First-principles data

Crystal; Symmetry; Case; Method; Remark; Result; measured
cubic ZrO2; Fm-3m, #225; -; PBE; -; wavenumber of the lowest-lying optical phonon at the Brillouin zone centre (negative if imaginary) 226.8 1/cm; -
YAlPAs; Pmm2, #25; -; PET-OMat-S (machine-learned potential); -; wavenumber of the lowest-lying optical phonon at the Brillouin zone centre (negative if imaginary) 74.31 1/cm; -
Li4PH; I41/a, #88; -; PBE+D3; -; wavenumber of the lowest-lying optical phonon at the Brillouin zone centre (negative if imaginary) 97.46 1/cm; -
PbSe; -; sheet, +1% uniaxial strain in its plane, at right angles to a shortest lattice vector; PBEsol; -; wavenumber of the lowest-lying optical phonon at the Brillouin zone centre (negative if imaginary) 35.54 1/cm; -
HfSiO4; I41md, #109; -; PBE; -; "wavenumber of the lowest-lying optical phonon at the Brillouin zone centre (negative if imaginary) -192.0 1/cm; average high-frequency dielectric constant 4.321; orientationally averaged refractive index in the long-wavelength limit 2.079; signed birefringence (n_ε − n_ω) 0.074"; HfSiO4 (phase not stated): electronic permittivity 3.8
wurtzite AlP; P63mc; -; MACE-MPA-0 (machine-learned potential); -; wavenumber of the lowest-lying optical phonon at the Brillouin zone centre (negative if imaginary) 108.8 1/cm; -
GaAl2; P-3m1, #164; -2.4% biaxial strain in the (0001) plane; PBEsol; doubtful: the k-mesh, or the interpolation on it, may be too coarse; wavenumber of the lowest-lying optical phonon at the Brillouin zone centre (negative if imaginary) 60.33 1/cm; -
CuBi2O6; P42/mnm, #136; -; SevenNet-l3i5 (machine-learned potential); -; wavenumber of the lowest-lying optical phonon at the Brillouin zone centre (negative if imaginary) 45.55 1/cm; -